* RbCdScN$_2$ (space group P$\bar{4}$m2), point defect Ti$_\text{Sc}$, x_Ti = 25%: PBE cell length a 4.024 Å, c-axis length 6.792 Å, average bond length at the dopant site (4 nearest neighbors) 2.050 Å, volume change per atom 0.733 %
* MnFe (space group Pm$\bar{3}$m), point defect V$_\text{Fe}^{0}$, periodic cell with 32 atoms: LDA density of states within about 0.4 eV of the Fermi energy 1.513 states/eV per atom, degree of spin polarisation around E$_F$ 43.95 %, net spin magnetisation per cell 43.34 μB, maximum local spin moment 1.554 μB
* Co$_3$NiSi$_8$ (space group I4/mmm), point defect Si$_\text{i}^{0}$, 24-atom supercell, elemental reference states: PBEsol formation enthalpy 3.0 eV
* MgCdTe$_2$ (space group P3m1), (11$\bar{2}$0) face, d$_{slab}$ = 9.1 Å: LDA electron affinity 3.8 eV
* LaYAl$_2$O$_6$ (space group R32), point defect V$_\text{La}^{0}$, periodic cell with 40 atoms: PBE calculated widest DOS gap near the Fermi level E$_F$ 4.575 eV, calculated energy of the lowest unoccupied state relative to the highest occupied state 0.000 eV
* TiSnSe (space group P3m1), point defect In$_\text{Sn}$, x_In = 11.1%: r²SCAN+rVV10 density of states within about 0.4 eV of the Fermi energy 0.626 states/eV per atom
* NbMoSe3Te (space group P3m1), Cl substituting for Se (site 1 of 3), 1 in 12: rev-vdW-DF2 (remark: doubtful: the cells may differ in a second way, such as a distortion that only some of them made, so their differences needn't come from the stated change) density of states within about 0.4 eV of the Fermi energy 0.649 states/eV per atom
* PbWS$_4$ (space group I4$_1$/a), (001) face, d$_{slab}$ = 15.5 Å: LDA calculated E$_g$ (direct) 0.847 eV
* In$_2$Al$_3$As$_5$ (space group Cm), point defect V$_\text{As}^{0}$ (next to 4 Al), periodic cell with 30 atoms: PBEsol (remark: doubtful) net spin magnetisation per cell 0.362 μB, maximum local spin moment 0.037 μB
* TaWMoP$_3$ (space group Amm2), point defect V$_\text{P}^{0}$ (next to 4 Ta and 2 W), 30-atom supercell, elemental reference states: PBE (remark: doubtful: it includes the strain energy of another functional's geometry) formation enthalpy 3.4 eV
* Hf$_3$SSe$_2$Te$_3$ (space group P3m1): LDA (remark: doubtful: it includes the strain energy of another functional's geometry) formation energy from the elements -1.1 eV/atom
* Hf$_3$ZrSe$_8$ (space group P$\bar{3}$m1), freestanding sheet, 2L: PBE+D3(BJ) conduction-band effective mass 0.32 m_e
* TaAg$_3$ (space group I4/mmm): PBE volume 18 Å³ per atom
* V$_2$Cl (space group C222), (001) face, d$_{slab}$ = 11.5 Å: PBE density of states within about 0.2 eV of the Fermi energy 1.704 states/eV per atom
* Cd4MgZn3Se3Te5 (space group Pm): PW91 conduction-band effective mass 0.08 m_e
* Na6ZnGe2 (space group C2/m), (010) surface, 10.4 Å film: PBEsol (remark: doubtful) work function φ 3.1 eV
* Hf$_3$Ti$_2$Se$_6$Te$_4$ (space group P3m1), point defect V$_\text{Hf}^{0}$ (site 3 of 3), periodic cell with 45 atoms: PBE+D3(BJ) density of states within about 0.4 eV of the Fermi energy 0.307 states/eV per atom
* Sb$_4$Ga$_2$Se$_6$Te$_3$ (space group Cm), freestanding sheet, layer number N = 1: PBE+D3(BJ) formation energy from the elements -0.2 eV/atom
* TaMoSe4, neutral Mo vacancy in a sheet, 36-atom cell: r2SCAN density of states within about 0.4 eV of the Fermi energy 0.473 states/eV per atom
* Sn3GeSi4C8 (space group R3m): PBEsol+D3 reciprocal of the direction-averaged inverse hole effective mass 0.449 m_e
* tetragonal GeS2 (space group I-42d), (110) surface, 13.8 Å film: HSE06@PBE ionization energy 7.4 eV
* Sn$_3$Si$_5$ (space group P3m1): PBEsol (remark: doubtful) density of states within about 0.4 eV of the Fermi energy 0.177 states/eV per atom
* Mn (space group Fm$\bar{3}$m), (110) face, d$_{slab}$ = 16.1 Å: WC (remark: doubtful: it includes the strain energy of another functional's geometry) surface formation energy 3.3 J m-2
* Hf$_2$CrN$_3$ (space group P$\bar{3}$m1): PET-OMat-S (machine-learned potential) compression modulus 248 GPa